Simulation summary

## SrCaCd₄Sb₄ (space group P-3m1)
PET-MAD-S 1.6 (machine-learned potential) results
remark: doubtful: the cell and its end members may not have kept one structure
energy of mixing ΔE_mix (reference states: SrCd₂Sb₂ and CaCd₂Sb₂, both in space group P-3m1): 0.923 meV per atom